First-principles data

Q: What does N12 give for Sc3GeTe2 [Immm]?
A: The formation energy is -0.99 eV per atom.

Task: estimate the EAM (force field) result for Pt3Cu5 [R-3m].
Answer: min. optical phonon freq. at Γ (imag. as negative) 69.95 1/cm

Q: What does vdW-DF2 give for LaAgOSe [P4/nmm] (uniaxially strained by +2% along [001])?
A: The E_strain is 1.457 meV per atom and the tension-positive uniaxial stress is 1.095 GPa.

Q: What does DFT (PBEsol) give for InBiTe2 [R3m]?
A: The bulk elastic modulus is 31 GPa.

Task: estimate the hybrid DFT (HSE06) result for Rb2LuGaBr5Cl [P1] (remark: doubtful: the cell is unstable against strain in DFT).
Answer: bulk elastic modulus 13 GPa

Q: What does PET-OMat-S (machine-learned potential) give for ScGaAl2N4 [P3m1] (+1% uniaxial strain along [0001])?
A: The average volume per atom is 11.9 Å³ per atom.

Q: What does r2SCAN+D3(BJ) give for Sn2TaSe4Te2 [C2/m] (-0.5% isotropic strain within the (001) plane)?
A: The average volume per atom is 27.5 Å³ per atom.

Task: estimate the HISS result for YPt2Cu [P4/mmm] (remark: without LO-TO splitting).
Answer: highest phonon wavenumber at q = 0 (without LO–TO splitting) 206 1/cm

Task: estimate the DFT (r2SCAN) result for Rb3AuBr2 [I4/mmm].
Answer: min. optical phonon freq. at Γ (imag. as negative) 20.17 1/cm

Q: What does DFT (LDA) give for Mn2OsSn [F-43m] (lattice fixed to that of Mn2FeSn)?
A: The total magnetic moment per atom is 0.52 Bohr magnetons per atom.

Task: estimate the DFT (PBEsol) result for CoBiS [Pmn2_1] (+2.25% isotropic strain within the (010) plane).
Answer: density of states within about 0.2 eV of the Fermi energy 0.460 states/eV per atom, E_strain 10.07 meV per atom and half-trace of the in-plane stress tensor (compression negative) 3.990 GPa

Q: What does PET-MAD-S 1.6 (machine-learned potential) give for Ba4RhAsBrCl [P2/m]?
A: The average volume per atom is 35.7 Å³ per atom.

Q: What does MACE-MPA-0 (machine-learned potential) give for D019 Ti3Ga [P63/mmc]?
A: The formation energy is -0.33 eV per atom.

Task: estimate the DFT (r2SCAN) result for Zr4AgZn3 [P4/mmm].
Answer: mass density 7.393 g/cm^3, average nearest-neighbor distance 2.882 Å, lattice constant a 3.295 Å, cell parameter along the c axis 13.84 Å and average Ag-site bond length (8 nearest neighbors) 2.988 Å

Q: What does PET-OMat-S (machine-learned potential) give for Nb4Ir [I4/m]?
A: The bulk elastic modulus is 202 GPa.

Task: estimate the DFT (PBEsol) result for Rb2Na2ZrS3Se [P1] (on the lattice of Cs2Na2ZrS3Se).
Answer: static relative permittivity 7.3

Task: estimate the SevenNet-l3i5 (machine-learned potential) result for Al5NAs3Sb [Cm].
Answer: formation energy -0.41 eV per atom

Q: What does PET-MAD-S 1.6 (machine-learned potential) give for HfGeO4 [I-4m2]?
A: The G_VRH is 49.12 GPa, the E_Hill is 135.9 GPa, the c11 is 316.6 GPa, the c12 is 126.6 GPa, the c13 is 150.7 GPa and the c33 is 267.7 GPa.

Q: What does optPBE-vdW give for NbSi [P213]?
A: The average volume per atom is 16.3 Å³ per atom.

Q: What does PET-OMat-S (machine-learned potential) give for Au2AgIn [I4/mmm]?
A: The min. optical phonon freq. at Γ (imag. as negative) is 51.93 1/cm.

Task: estimate the r2SCAN+D4 result for Be2CdZnSe4 [R3m].
Answer: calculated VBM–CBM gap 2.00 eV

Task: estimate the r2SCAN+rVV10 result for WTlOI4 [C2/m].
Answer: density of states within about 0.4 eV of the Fermi energy 0.445 states/eV per atom and highest Γ-point phonon frequency of the simulation cell 390.6 1/cm

Task: estimate the DFT (PBEsol) result for ordered Hf1.5Zr0.5BiP [P3m1].
Answer: formation energy -0.93 eV per atom

Q: What does revPBE0 give for Mn3ZnS2Te2 [Pm] (applied [001]–[010] shear of +2.4%)?
A: The total magnetic moment per atom is 0.00 Bohr magnetons per atom.

Task: estimate the DFT (r2SCAN) result for NbIrSi2 [Pmc21].
Answer: density of states within about 0.2 eV of the Fermi energy 0.310 states/eV per atom

Q: What does optB86b-vdW give for Tl2S [P-3m1] (lattice fixed to that of Tl2Se)?
A: The min. optical phonon freq. at Γ (imag. as negative) is 48.27 1/cm.

Task: estimate the rev-vdW-DF2 result for ordered HfSSe0.5Te0.5 [P3m1] (remark: without LO-TO splitting).
Answer: highest phonon wavenumber at q = 0 (without LO–TO splitting) 309 1/cm

Task: estimate the DFT (r2SCAN) result for BeCN2 [I-4m2] (ε_biax = +4.5% in the (001) plane, all other strains zero).
Answer: calculated smallest direct gap 4.715 eV

Task: estimate the optB88-vdW result for ordered Sn0.5Si1.5GeC [Pmm2].
Answer: density of states within about 0.2 eV of the Fermi energy 0.302 states/eV per atom

Task: estimate the hybrid DFT (HSE06) result for InGaSSe2 [Cc].
Answer: highest Γ-point phonon frequency of the simulation cell 385.2 1/cm and ΔH_mix relative to Ga2SSe2 (Imm2) and In2SSe2 (Imm2) -1.640 meV per atom

Q: What does DFT (PBEsol) give for CsKSe [P4/nmm]?
A: The hole conductivity effective mass (directional harmonic mean) is 1.482 m_e, the G_VRH is 6.97 GPa, the E_Hill is 18.25 GPa, the c11 is 26.60 GPa and the c12 is 6.03 GPa.

Q: What does DFT (PBEsol) give for CaMg3Se4 [Cm] (uniaxially strained by -3.6% along [010]) (remark: without LO-TO splitting)?
A: The highest phonon wavenumber at q = 0 (without LO–TO splitting) is 305 1/cm.